DFT results

When Li2O (Pn-3m) is calculated with vdW-DF-cx, the lowest q = 0 optical phonon frequency ν_opt (minus sign if imaginary) is -66.67 1/cm.

We ran GFN1-xTB (tight binding) on Sn2GeSi5 (R3m) and found that its lowest q = 0 optical phonon frequency ν_opt (minus sign if imaginary) is 24.82 1/cm.